Q: What does DFT-PBEsol give for Sc2Al (space group P63/mmc)?
A: The near-Fermi-level density of states (DOS, window half-width ≈ 0.4 eV) is 1.133 states/eV per atom.

Q: What does DFT-HSE06 give for tetragonal YSi2?
A: The near-Fermi-level density of states (DOS, window half-width ≈ 0.4 eV) is 0.346 states/eV per atom.

Q: What does DFT-HSE06 give for a neutral vacancy on the Al sublattice (V_Al) (site 3 of 5) in Ag3Al5 (space group No. 1) (32-atom host supercell) (remark: doubtful)?
A: The near-Fermi-level density of states (DOS, window half-width ≈ 0.4 eV) is 0.297 states/eV per atom.

Task: estimate the r2SCAN+SOC result for CaYPt4Sn2 (space group P-6m2).
Answer: near-Fermi-level density of states (DOS, window half-width ≈ 0.4 eV) 0.466 states/eV per atom